Simulation summary

r2SCAN meta-GGA run on Ni7Cu5 (Pmm2), Pt substituting for Ni (site 3 of 5), 1 in 21 finished: lattice parameter along the a axis = 2.496 Å, unit-cell parameter b = 7.514 Å, lattice parameter c = 7.056 Å, mean dopant-site bond length (CN = 12) = 2.549 Å, change in average atomic volume = 1.527 %
r2SCAN meta-GGA run on rhombohedral Ca-Cu-Zn-Al compound CaCuZnAl (R3m), neutral missing Ca atom (v_{Ca}), 32-atom cell finished: electronic density of states near the Fermi level (within about 0.4 eV) = 0.368 states/eV per atom
HSE06 hybrid DFT run on tetragonal aluminium (Al) (I4/mmm) (remark: doubtful) finished: electronic density of states near the Fermi level (within about 0.4 eV) = 0.330 states/eV per atom
MACE-MPA-0 (machine-learned potential) run on orthorhombic LaGe₅ (lanthanum germanide) (Immm), neutral O in an interstitial position (Oᵢ), 24-atom cell, Ge-rich finished: defect formation enthalpy ΔH_f = -2.74 eV
DFT (PBEsol) run on Sc3Pt2, (10-10) film, about 12 Å thick, with Ag for the outermost Pt finished: workfunction = 3.84 eV
r²SCAN+D3(BJ)-ATM run on orthorhombic Ba₃SiO (Pnma), N on the O site (N_{O}), 1 in 8 finished: ΔE_sub = 4.37 eV
r2SCAN meta-GGA run on monoclinic RhAgP₂O₈ (C2/m), neutral missing O atom (v_{O}) (site 2 of 3), 36-atom cell, from the pure elements (remark: doubtful: it includes the strain energy of another functional's geometry) finished: defect formation enthalpy ΔH_f = 2.86 eV
HSE06 hybrid DFT run on rhombohedral ordered In₃Se₁.₅S₂.₅ (R3m) finished: electronic density of states near the Fermi level (within about 0.4 eV) = 0.289 states/eV per atom